When RbK2PrV2O8 in P-3m1, no. 164 is calculated with HSE (remark: 4f levels left out), the calculated Eg (direct) is 5.06 eV and the calculated band gap with SOC is 4.96 eV.
When Ac11Cr4ThN20 in P4, no. 75 is calculated with r²SCAN, the magnetic moment per atom is 0.0 μB/atom.
When the neutral point defect V_O in PbHfO4 in P2/c, no. 13 is calculated with r²SCAN, the M_tot(with vacancy) − M_tot(pristine) is 0.00 μ_B.
We ran GGA-PBEsol on LaY3Hf2Ta2N10 in Pm and found that its G is 111 GPa and its E-modulus is 278 GPa.
We ran r²SCAN+rVV10 on Ba2Sr2O(O2)3 in P4/mmm and found that its magnetic moment per atom is 0.0 μB/atom.
When YScRh2Te2 in I-42d is calculated with r²SCAN+rVV10, the crystal density is 7.64 g/cc, the energy relative to the most stable decomposition products is 14 meV/atom and the energy of cohesion is 5.41 eV atom⁻¹.
When the (110) surface of Sc2Co3Al9 in C2/c (no spin) is calculated with r²SCAN, the surface energy γ is 1.9 J m⁻².
When MgV2O6 in C2/c, no. 15 is calculated with r²SCAN+U, the formation energy per atom is -2.5 eV atom⁻¹. As measured, MgV2O6 (C2/m) has a formation enthalpy of -526.19 kcal/mol, or -2.5353 eV/atom (298 K).